According to LAK on r²SCAN geometries, an In atom (neighbours O at 2.04, 2.09, 2.10, 2.18 and 2.33 Å; nearest metal Ga at 2.98 Å; 4.19 Å from the defect) at an O vacancy (charge +1; the missing O was bonded to 2 In and 1 Ga; nearest metals Ga at 2.0 Å, In at 2.3 Å, In at 2.6 Å, Zn at 2.8 Å and In at 3.1 Å) in a-InGaZnO₄ (cooling rate 270 K/ps) (remark: a learned potential made the glass; this form is never the stable one in HSE06) has a l = 0 component of the spin population in the atom's PAW augmentation sphere of 0.005 electrons, a p component of the local spin magnetization in the PAW sphere of 0.001 electrons and a d-orbital spin population in the atom's PAW sphere of 0.000 electrons.